Simulation summary

crystal & space group & system & measured & theory & remark & result \\
\hline
TaSbO5 & Cmmm, #65 & at 20 GPa & - & PET-MAD-S 1.6 (machine-learned potential) & - & average volume per atom 16 A^3/atom \\
NbW3C2N2 & Pmm2, #25 & - & - & PET-OMat-S (machine-learned potential) & - & bulk modulus K 350 GPa \\
Au10CdSn & C2, #5 & +1.5% biaxial strain in the (001) plane, other dimensions held & - & DFT (PBEsol) & - & calculated band gap 0.0 eV \\
Ge5Si & I-4m2, #119 & - & - & DFT (r2SCAN) & - & a-axis length 3.982 Å; c-axis lattice parameter 16.89 Å; volumetric mass density 4.851 g/cm3; mean nearest-neighbor separation 2.431 Å \\
TaNb4N5 & P-6m2 & -1% uniaxial strain along [11-20] & - & PET-OMat-S (machine-learned potential) & - & strain energy 1.815 meV/atom; uniaxial stress (tension positive) -5.307 GPa \\
ZrSiC2 & P63mc, #186 & -2.25% uniaxial strain along [0001] & - & DFT (r2SCAN) & without LO-TO splitting & highest Γ-point phonon frequency 849 cm⁻¹ \\
L10 PdPt & P4/mmm, #123 & - & - & DFT (r2SCAN) & - & elastic-constant Debye temperature T_D 255.7 K \\
Be15Nb6Ni8 & Fm-3m, #225 & - & a = 10.73 Å (G phase, Mg6Cu16Si7 type) & DFT (PBE) & - & a-axis length 10.71 Å \\